DFT results

r2SCAN+rVV10//rev-vdW-DF2 predicts that the reaction B2* → 2 B* on Si-terminated TaSi2(10-12) (remark: the same calculation in rev-vdW-DF2 missed its lab check; the surface itself rearranges; a lower path, on which other bonds change too, may exist) has an Ea from the adsorbed reactant of 0.99 eV.
scalar-relativistic r2SCAN predicts that the isolated neutral Ne–Y diatomic system (spin treatment: unrestricted, state: lowest found) has a ⟨S²⟩ value at R = 0.5 Å of 0.76, a ⟨S²⟩ value at R = 0.6 Å of 0.76, a ⟨S²⟩ value at R = 0.7 Å of 3.75, a ⟨S²⟩ value at R = 0.8 Å of 3.75, a ⟨S²⟩ value at R = 0.9 Å of 3.75 and a ⟨S²⟩ value at R = 1 Å of 0.82.
HSE06 on r2SCAN+rVV10 geometries predicts that zincblende Al₀.₇₅Sc₀.₂₅N with 12.5% La cation substitution (zero stress, one Al₃₀Sc₁₂La₆N₄₈ special quasirandom structure (SQS)) (remark: this method missed its lab check) has a theoretical Eg (counting any defect levels) of 3.34 eV.
optB88-vdW//r2SCAN+rVV10 gives tetrakis(dimethylamido)molybdenum adsorbed on a full inhibitor layer of aniline (bound by aniline → C6H6N* + ½ H2; 4.5 per nm²) on bare TiN(100) (1.78 nm² cell) (remark: not checked against measurements; its electronic state is in doubt) a molecular adsorption energy (negative if bound) of -0.87 eV.
r2SCAN+rVV10 predicts that Hf(OiPr)4 adsorbed on Mo(110), with half a layer of O in threefold hollows (2×1) (molecularly adsorbed at 0.55 per nm²) has an E_def(surface) of 0.65 eV, an E(adsorbate in adsorbed geometry) − E(relaxed free adsorbate) of 2.19 eV, an interaction energy of the deformed adsorbate and surface of -6.07 eV and a nonlocal dispersion component of E_ads of -1.51 eV.
r2SCAN gives an additional gold atom in the amorphous TiSi matrix (geometry-optimized from the largest cavities, site average) (remark: a learned potential made the glass) an atoms-in-molecules (AIM) charge on Au at the saddle of the easiest diffusion jump of -1.51 e, an atomic volume of Au from Bader analysis, saddle point of the easiest hop of 22.3 Å^3, a m_Au at the transition state (TS) of the lowest-barrier hop of 0.0 Bohr magnetons and an Au nearest-neighbor distance in the transition state of the easiest hop of 2.40 Å.
ωB97X-D3(BJ) predicts that gaseous CoBr⁻ (quartet, anion of: cobalt monobromide) (remark: a ground state's spin is unsure) has a Co–Br separation of 2.393 Å.
ωB97M-V/C-PCM//B3LYP-D4 predicts that Si–Ge oxidation by H₂O₂(aq) in SiGe modeled as the SiH(OH)₂-GeH₃ cluster (3 extra explicit H2O, [etchant] = 1 M, multistep oxidation pathway) (remark: this method missed its lab check; ωB97M-V's barriers for Ge and SiGe are far above those from measured etch rates) has a Gibbs free energy of activation ΔG‡ at 25 °C for the greatest climb from the reactants or any previously reached minimum of 89.3 kJ/mol and a log10 of the Eyring rate constant per bond (s⁻¹) at 25 °C and 1 M etchant of -2.9.
HISS predicts that O-site N in indium gallium zinc oxide (space group P2/m, no. 10) (ordered-cation cell, O site, neighbours 2 Ga + 2 Zn, d_avg = 1.99 Å, M = 2 μB (q = +1), M = 1 μB (q = 0), metastable at q = 0) (remark: one charge is never the lowest (negative U); such barriers missed their lab check, and real ones can be far lower) has a classical activation energy for electron capture at charge +1, from the CC diagram of 0.54 eV, a Marcus activation energy for electron capture by the defect in charge state +1 of 0.75 eV, an Eb,p (classical, CC diagram, q = 0 before capture) of 0.04 eV and an activation barrier for capture of a hole at charge 0, Marcus model of 0.02 eV.
scalar-relativistic r2SCAN predicts that the isolated neutral Rb–Au diatomic system (spin treatment: unrestricted, state: lowest found) has a Nα − Nβ at R = 0.35 Å of 4, a Nα − Nβ at R = 0.4 Å of 4, a Nα − Nβ at R = 0.5 Å of 2, a Nα − Nβ at R = 0.6 Å of 2, a Nα − Nβ at R = 0.7 Å of 2 and a Nα − Nβ at R = 0.8 Å of 0.00.
PBEsol predicts that the band of the Si-Cl stretch of Cl bonded to Si (mixed with the motion of the slab's own bonds; one mode per cell) at the reacting site before the step Cl* + H* → HCl(g) (at neighbouring atoms of two dimers in one row (Si-Cl and Sn-H)) on otherwise uncovered (001) face of silicon in its 2×1 reconstruction (cell area 2.4 nm²) has a harmonic frequency of 524 cm-1.
r2SCAN-D4//ωB97X-D3(BJ) predicts that the reaction CH₂=NH(g) + e⁻ → H₂CN⁻(g) + H(g) (parent molecule: methanimine) (remark: not checked against measurements) has a thermochemical onset at 0 K of 3.12 eV.
r2SCAN on r2SCAN+rVV10 geometries gives a surface Ni atom (bonded to H and 5 Si, and to Si of the adsorbate; 0.2 Å above the adsorbate-free surface's top heavy atom) beside intact adsorbed SiH2(NMe2)2 on bare NiSi(010), in the setting Pnma, whose b is the shortest axis (coverage 0.89 per nm²) (remark: the thin slab distorts; the surface is metastable, as it has a lower form) a ground-state Bader charge of Ni of -0.17 e and a QTAIM charge of Ni in the presence of the core hole, including the hole's charge of 0.14 e.
RPBE + harmonic transition-state theory on rescaled r2SCAN geometries and vibrations predicts that interstitial C (Cᵢ) diffusion in nickel monoaluminide (space group Pm-3m, no. 221) (P_CH₄ = P_H₂ = 1 bar, hypothetical dilute solution with compound formation suppressed) (remark: not checked against measurements) has a log₁₀ of the permeability Φ (atoms m⁻¹ s⁻¹) at 100 °C of -30.2, a log₁₀ of the permeability Φ (atoms m⁻¹ s⁻¹) at 400 °C of -4.3 and a log₁₀ of the permeability Φ (atoms m⁻¹ s⁻¹) at 800 °C of 7.9.
r2SCAN+rVV10 gives tetragonal (P42/nmc) HfO2 with Ca on 3.12% of the cation sites and compensating vacancies on 1.56% of the O sites (clamped to the polar phase's (111) plane at 0% biaxial strain, in its own lowest orientation, one quasi-random Hf31CaO63 cell) (remark: the tetragonal cell is distorted, and is tetragonal only on average) an ECN of Ca of 6.5, an average length of bonds to Ca of 2.336 Å, an ECN of Hf of 6.6, an average length of bonds to Hf of 2.132 Å, an ECN of O of 3.4 and an average length of bonds to O of 2.136 Å.
PBEsol on r2SCAN geometries predicts that substitutional Sc on the Ir site at the (111) intrinsic stacking fault in iridium (space group Fm-3m, no. 225) (remark: not checked against measurements) has an E_seg at the site nearest the fault plane, negative for binding of -0.369 eV.
r2SCAN+rVV10 gives the band of the skeletal bend at C bonded to Mo and O (mixed with the skeletal bend at Mo bonded to five C and N; the lower in wavenumber of 2 such; one mode per cell) at the reacting site after the step Mo(CO)6 → Mo(CO)5* + CO on β-Si₃N₄(0001) surface terminated with 6.0 NH₂ and 6.0 NH per nm² (cell area 1.5 nm²) (remark: the product may have lower forms) a weight of the assigned motion in the band of 61 %.
HSE06 predicts that V_O with 2 added F near the a-Al₂O₃/a-InGaZn₄O₇ interface (a-Al₂O₃ side of interface 1, d = 1.9 Å) (remark: one site in one model; shallow levels aren't counted) has a q(EF = E_VBM), a-InGaZn₄O₇ of 2 e and a stable charge state at the CBM of amorphous InGaZn₄O₇ of 0.00 e.
ωB97M-V//ωB97X-D3(BJ) gives gaseous GaH2(thf) (name: dihydrido(tetrahydrofuran)gallium) (remark: not checked against measurements) an adiabatic electron affinity for forming the anion as weakly bound fragments of 0.92 eV.
transition-state theory on optB88-vdW//r2SCAN+rVV10 (no better than guessing on published processes) gives the initial uptake of HfCl4 after the inhibitor acetylacetone (enol) (100 Pa; a full layer wherever it stays) on bare Co(0001) surface relative to amorphous SiO₂ with 4.1 OH nm⁻² (precursor pressure at the surface 10 Pa) (remark: r2SCAN+rVV10 missed its lab check on sticking probabilities; first steps on ideal surfaces, not a film's selectivity; one patch of a glass that a learned potential made; the limits are for a further step that takes 1 s or no time; the slab has a lower form; this approach missed its lab check on selectivity; uptake on Co(0001) is rough) a lower limit of log10 of the uptake-rate ratio Co(0001)/SiO₂ at 150 °C of -5.0, a lower limit of log10 of the uptake-rate ratio Co(0001)/SiO₂ at 250 °C of -7.2, a lower limit of log10 of the uptake-rate ratio Co(0001)/SiO₂ at 350 °C of -8.6, an upper end of the range of log10(rate on Co(0001) / rate on SiO₂) for uptake at 150 °C of 0.0, an upper end of the range of log10(rate on Co(0001) / rate on SiO₂) for uptake at 250 °C of 0.0 and an upper end of the range of log10(rate on Co(0001) / rate on SiO₂) for uptake at 350 °C of 0.1.
HSE06 on r2SCAN+rVV10 geometries gives a superlattice of alternating rutile TiO₂ and ZrO₂ layers in the (001) orientation (3 and 3 cation planes in turn, stress-free, space group Amm2) (remark: not checked against measurements) a theoretical Eg of 3.88 eV.
LAK on r2SCAN geometries gives an In atom (bonded to 6 O; to 5 O without the defect; 3.88 Å from the defect) at an O vacancy (charge 0; the missing O was bonded to 3 In; nearest metals In at 1.9 Å, In at 2.0 Å, In at 2.3 Å, In at 3.5 Å and In at 3.8 Å) in amorphous In-Ga-Zn oxide (In:Ga:Zn = 10:1:1) (remark: such values missed their lab check, which had only other elements; a learned potential made the glass; it may ionize in a larger cell) a ¹¹⁵In quadrupolar coupling constant C_Q of -125 MHz.
r2SCAN+rVV10 predicts that substitutional Y–S vacancy complex, with Y at the W site, in freestanding monolayer 2H-WS₂ (remark: such values missed their lab check) has a (+/0) thermodynamic transition level above the valence band edge of -0.09 eV, a (+/0) thermodynamic transition level below the conduction band edge of 2.06 eV, an ε(+1/0) − E_vac of -6.04 eV, a (0/-) thermodynamic transition level above the valence band edge of 0.88 eV, a (0/-) thermodynamic transition level below the conduction band edge of 1.09 eV and an ε(0/-1) − E_vac of -5.07 eV.
r2SCAN molecular dynamics predicts that one impact of a neutral 42 eV Ar atom on graphite (0001) (incident along the normal, aimed at a point 0.1 Å from the middle of the widest gap between the top atoms, on a line that passes 1.32 Å from C at the top and 1.36 Å from C at the top, slab at 0 K) (remark: not checked against measurements; one trajectory, not a mean) has a final polar angle of the scattered Ar atom relative to the surface normal of 4 ° and a scattering angle of reflected Ar relative to the incident direction of 176 °.